Ca2LaPt2 [P2_1/m]
functional: r²SCAN
unscreened plasma energy of the conduction electrons: 2.68 eV
smallest eigenvalue of the unscreened plasma frequency tensor: 2.43 eV
first (lowest) plasmon energy: 10.91 eV
plasmonic FOM (−Re ε/Im ε) at 633 nm: 0.23
solar absorptance of an opaque sample: 47 %
VLT (10 nm film): 42 %

Co4PdSe8 [F-43m]
functional: r²SCAN
unscreened plasma energy of the conduction electrons: 2.28 eV
first (lowest) plasmon energy: 20.59 eV
solar absorptance of an opaque sample: 52 %
VLT (10 nm film): 29 %
interband ε_2 averaged over 800–2500 nm: 24